Computed values

DFT (r2SCAN) gives NaEuOs4P4 (P4/mmm) a mean atomic volume of 16.7 Å^3/atom.
r²SCAN+rVV10 gives CsRbO (P2_1/m) a mean atomic volume of 27.7 Å^3/atom.